Calculated properties

| compound | case | functional | remark | result |
|---|---|---|---|---|
| a-SiO₂ (4.1 OH/nm²) | reaction O-H* + butanal → O-(butanal·H)*, surface cell area 1.45 nm², p = 10 Pa | transition-state theory on optB88-vdW//r²SCAN+rVV10 | r2SCAN+rVV10 missed its lab check on sticking probabilities; one patch of a glass that a learned potential made; the product can fall back, so it assumes a further step that takes 1 s; the slab has a lower form | lg(r_net / s⁻¹) per site, competing pathways excluded, T = 150 °C -8.0; lg(r_net / s⁻¹) per site, competing pathways excluded, T = 250 °C -8.1; lg(r_net / s⁻¹) per site, competing pathways excluded, T = 350 °C -9.1; lg(r_net / s⁻¹) per site, competing pathways excluded, T = 450 °C -9.8 |
| a-HfO₂ (6.7 OH/nm²) | reaction O-H* + HfCp2Cl2 → O-Hf(C5H5)Cl2* + CpH (HfCp2Cl2 = dichlorobis(cyclopentadienyl)hafnium) at a full inhibitor layer of (dimethylamino)trimethylsilane (bound by SiMe3(NMe2) + H* → SiC3H9* + C2H7N; 2.5 per nm²), surface cell area 1.19 nm², p = 10 Pa | transition-state theory on HSE06-D3(BJ)//r²SCAN+rVV10 | not checked against measurements; from a constrained structure, not a true saddle; one patch of a glass that a learned potential made; other bonds change too; with estimated vibrations | lg(r_net / s⁻¹) per site, competing pathways excluded, T = 150 °C -27.2; lg(r_net / s⁻¹) per site, competing pathways excluded, T = 250 °C -22.4; lg(r_net / s⁻¹) per site, competing pathways excluded, T = 350 °C -19.2 |
| NH₂/NH-terminated amorphous Si₃N₄ (4.3 NH₂/nm², 4.3 NH/nm²) | reaction N-H* + HfCp(NMe2)3 → N-Hf(C5H5)(NMe2)2* + HNMe2 (HfCp(NMe2)3 = (cyclopentadienyl)tris(dimethylamido)hafnium) at a full inhibitor layer of 2,2,6,6-tetramethyl-3,5-heptanedione (enol) (bound by Hthd + NH2* → C11H19O2* + NH3; 1.7 per nm²), less one molecule per cell,, surface cell area 1.16 nm², p = 10 Pa | transition-state theory on r²SCAN+rVV10 | not checked against measurements; its edge-sharing tetrahedra may be unusually reactive; one patch of a glass that a learned potential made; the reference layer relaxed to a lower form; the slab has a lower form; with estimated vibrations | lg(r_net / s⁻¹) per site, competing pathways excluded, T = 150 °C -5.9; lg(r_net / s⁻¹) per site, competing pathways excluded, T = 250 °C -5.7; lg(r_net / s⁻¹) per site, competing pathways excluded, T = 350 °C -5.5 |
| bare W(110) surface | reaction [C4H9O3P]H* + MoO2Cl2 → [C4H9O3P]MoOCl2(OH)* at a full inhibitor layer of butylphosphonic acid (bound by BuPO3H2 → PC4H10O3* + ½ H2; 5.4 per nm²), less one molecule per cell,, surface cell area 1.48 nm², p = 10 Pa | transition-state theory on rev-vdW-DF2//r²SCAN+rVV10 | not checked against measurements; from a constrained structure, not a true saddle; its electronic state is in doubt; other bonds change too; the adsorbed precursor is ionized, so this holds only at about one per cell; the reference layer relaxed to a lower form; the top may be a constrained point on the way into the layer; with estimated vibrations | lg(r_net / s⁻¹) per site, competing pathways excluded, T = 250 °C 3.9; lg(r_net / s⁻¹) per site, competing pathways excluded, T = 400 °C 0.5; lg(r_net / s⁻¹) per site, competing pathways excluded, T = 550 °C -2.1 |
| bare Pt(111) surface | reaction C5H14NSi* + H2O → SiMe3(NMe2) + OH* at a full inhibitor layer of (dimethylamino)trimethylsilane (bound by SiMe3(NMe2) → SiC5H14N* + ½ H2; 1.8 per nm²), surface cell area 1.67 nm², p = 10 Pa | transition-state theory on rev-vdW-DF2//r²SCAN+rVV10 | r2SCAN+rVV10 missed its lab check on layers' densities and losses; the loss may only thin the layer | lg(r_net / s⁻¹) per site, competing pathways excluded, T = 150 °C -12.1; lg(r_net / s⁻¹) per site, competing pathways excluded, T = 250 °C -9.7; lg(r_net / s⁻¹) per site, competing pathways excluded, T = 350 °C -8.0; lg(r_net / s⁻¹) per site, competing pathways excluded, T = 450 °C -6.8 |
| bare Ru(0001) surface | reaction HfCl4 → HfCl3* + Cl* at a full inhibitor layer of iodoethane (bound by EtI → C2H4* + I* + ½ H2; 2.5 per nm²), surface cell area 1.57 nm², p = 10 Pa | transition-state theory on optB88-vdW//r²SCAN+rVV10 | not checked against measurements; an unconfirmed saddle; the inhibitors move aside, over an unknown barrier; the product can fall back, so it assumes a further step that takes 1 s; with estimated vibrations | lg(r_net / s⁻¹) per site, competing pathways excluded, T = 150 °C -8.1; lg(r_net / s⁻¹) per site, competing pathways excluded, T = 250 °C -9.1; lg(r_net / s⁻¹) per site, competing pathways excluded, T = 350 °C -9.7 |
| model Ru native oxide: disordered RuO₂ overlayer on Ru(0001), 3.8 OH per nm² | reaction SiMe2(NMe2)2 → SiC6H18N2(H)* (in which the surface's O-H bond parts, with what it took from the surface in brackets; SiMe2(NMe2)2 = bis(dimethylamino)dimethylsilane), surface cell area 1.57 nm², p = 10 Pa | transition-state theory on r²SCAN+rVV10 | this method missed its lab check on sticking probabilities; includes a change of the surface's moments; includes a rearrangement of the surface; no saddle was found; one patch of a glass that a learned potential made; the product can fall back, so it assumes a further step that takes 1 s | lg(r_net / s⁻¹) per site, competing pathways excluded, T = 150 °C 3.8; lg(r_net / s⁻¹) per site, competing pathways excluded, T = 250 °C 0.3; lg(r_net / s⁻¹) per site, competing pathways excluded, T = 350 °C -2.1; lg(r_net / s⁻¹) per site, competing pathways excluded, T = 450 °C -3.8 |
| bare Cu(100) surface | reaction H2 → H* + H*, surface cell area 1.01 nm², p = 10 Pa | transition-state theory on optB88-vdW//r²SCAN+rVV10 | r2SCAN+rVV10 missed its lab check on barriers; assumes that the H is carried off | lg(r_net / s⁻¹) per site, competing pathways excluded, T = 150 °C -2.8; lg(r_net / s⁻¹) per site, competing pathways excluded, T = 250 °C -1.7; lg(r_net / s⁻¹) per site, competing pathways excluded, T = 350 °C -0.9; lg(r_net / s⁻¹) per site, competing pathways excluded, T = 450 °C -0.4 |
| amorphous MoO3 with 4.1 OH per nm² (a model of molybdenum's native oxide) | reaction O-H* + Ru(tmm)(CO)3 → O-Ru(CO)3(tmm·H)* (Ru(tmm)(CO)3 = tricarbonyl(trimethylenemethane)ruthenium) at a full inhibitor layer of 3-hexyne (bound by hexyne + H* → C6H11*; 2.7 per nm²), 1.46 nm² cell, gas at 10 Pa | transition-state theory on r²SCAN+rVV10 | not checked against measurements; a structure isn't fully relaxed; from a constrained structure, not a true saddle; one patch of a glass that a learned potential made; the product can fall back, so it assumes a further step that takes 1 s; with estimated vibrations | lg(r_net / s⁻¹) per site, competing pathways excluded, T = 150 °C -19.2; lg(r_net / s⁻¹) per site, competing pathways excluded, T = 250 °C -18.1; lg(r_net / s⁻¹) per site, competing pathways excluded, T = 350 °C -17.3 |
| a-Al₂O₃ (7.2 OH/nm²) | reaction O-H* + MoO2Br2 → O-MoOBr2(OH)*, surface cell area 1.11 nm², p = 10 Pa | transition-state theory on r²SCAN+rVV10 | this method missed its lab check on sticking probabilities; includes a surface proton's move; one patch of a glass that a learned potential made; the product can fall back, so it assumes a further step that takes 1 s; the slab has a lower form; with estimated vibrations | lg(r_net / s⁻¹) per site, competing pathways excluded, T = 150 °C -6.7; lg(r_net / s⁻¹) per site, competing pathways excluded, T = 250 °C -5.4; lg(r_net / s⁻¹) per site, competing pathways excluded, T = 350 °C -5.8; lg(r_net / s⁻¹) per site, competing pathways excluded, T = 450 °C -7.0 |
| hydroxylated m-ZrO₂(1̄11) with 4.5 bridging OH/nm² | reaction butanal → butanal* (bound by its C and its O), surface cell area 1.33 nm², p = 10 Pa | transition-state theory on ωB97M-V//r²SCAN+rVV10 | r2SCAN+rVV10 missed its lab check on sticking probabilities; includes a rearrangement of the surface; the product can fall back, so it assumes a further step that takes 1 s; with estimated vibrations | lg(r_net / s⁻¹) per site, competing pathways excluded, T = 150 °C -2.5; lg(r_net / s⁻¹) per site, competing pathways excluded, T = 250 °C -4.7; lg(r_net / s⁻¹) per site, competing pathways excluded, T = 350 °C -6.3; lg(r_net / s⁻¹) per site, competing pathways excluded, T = 450 °C -7.4 |
| OH-covered wurtzite CoO(0001) (5.7 bridging OH/nm²) as a model for the native oxide on Co | reaction [C4H9S]* + Ru(EtCp)2 → EtCp* + [C4H9S]Ru(EtCp) (Ru(EtCp)2 = bis(ethylcyclopentadienyl)ruthenium) at a full inhibitor layer of butanethiol (bound by BuSH + OH* → C4H9S* + H2O; 5.7 per nm²), less one molecule per cell,, surface cell area 1.40 nm², p = 10 Pa | transition-state theory on optB88-vdW//r²SCAN+rVV10 | not checked against measurements; from a constrained structure, not a true saddle; its electronic state is in doubt; the final products' energy is unknown; this method nearly closes the oxide's gap; with estimated vibrations | lg(r_net / s⁻¹) per site, competing pathways excluded, T = 150 °C -66.4; lg(r_net / s⁻¹) per site, competing pathways excluded, T = 250 °C -53.9; lg(r_net / s⁻¹) per site, competing pathways excluded, T = 350 °C -45.4 |
| H-terminated Si(100)-(2×1), one H per surface dimer atom | reaction MoCl5 → MoCl5* (in which the surface's Si-Si bond parts), surface cell area 1.18 nm², p = 10 Pa | transition-state theory on r²SCAN+rVV10 | this method missed its lab check on sticking probabilities; a spin crossing wasn't calculated; a structure isn't fully relaxed; other bonds change too; the product can fall back, so it assumes a further step that takes 1 s; with estimated vibrations | lg(r_net / s⁻¹) per site, competing pathways excluded, T = 150 °C -9.3; lg(r_net / s⁻¹) per site, competing pathways excluded, T = 250 °C -10.0; lg(r_net / s⁻¹) per site, competing pathways excluded, T = 350 °C -10.6; lg(r_net / s⁻¹) per site, competing pathways excluded, T = 450 °C -10.9 |
| a-TiO₂ (4.1 OH/nm²) | reaction MoCp2H2 → MoH(C5H5)2* + H* (MoCp2H2 = bis(cyclopentadienyl)dihydridomolybdenum), surface cell area 1.46 nm², p = 10 Pa | transition-state theory on rev-vdW-DF2//r²SCAN+rVV10 | this method missed its lab check on sticking probabilities; one patch of a glass that a learned potential made; the product can fall back, so it assumes a further step that takes 1 s; with estimated vibrations | lg(r_net / s⁻¹) per site, competing pathways excluded, T = 150 °C -16.2; lg(r_net / s⁻¹) per site, competing pathways excluded, T = 250 °C -15.3; lg(r_net / s⁻¹) per site, competing pathways excluded, T = 350 °C -14.9; lg(r_net / s⁻¹) per site, competing pathways excluded, T = 450 °C -14.5 |
| a-Ta₂O₅ (4.7 OH/nm²) | reaction [C4H9S]* + Hf(NMe2)4 → NMe2* + [C4H9S]Hf(NMe2)3 (Hf(NMe2)4 = tetrakis(dimethylamido)hafnium) at a full inhibitor layer of butanethiol (bound by BuSH + OH* → C4H9S* + H2O; 3.1 per nm²), less one molecule per cell,, surface cell area 1.27 nm², p = 10 Pa | transition-state theory on HSE06-D3(BJ)//r²SCAN+rVV10 | not checked against measurements; no saddle was found; one patch of a glass that a learned potential made; the products lie above the transition state; the slab has a lower form; with estimated vibrations | lg(r_net / s⁻¹) per site, competing pathways excluded, T = 150 °C 4.1; lg(r_net / s⁻¹) per site, competing pathways excluded, T = 250 °C 4.1; lg(r_net / s⁻¹) per site, competing pathways excluded, T = 350 °C 3.6 |